An O atom (bonded to 2 Ga and 1 Zn; 2.84 Å from the defect) at an O vacancy holding one H (charge -1; as H on metal; the missing O was bonded to 2 In and 1 Ga; nearest metals Ga at 1.9 Å, In at 2.0 Å, In at 3.1 Å, Zn at 3.1 Å and In at 3.8 Å) in a-InGaZnO4 (low density, 4.75 g/cc) was studied in LAK on r2SCAN geometries (remark: such values missed their lab check; a learned potential made the glass; it may ionize in a larger cell; metals trap two of the electrons, and in HSE06 such forms are almost never as stable as charge +1), where its C_Q (e²qQ/h) of ¹⁷O equals 4.69 MHz.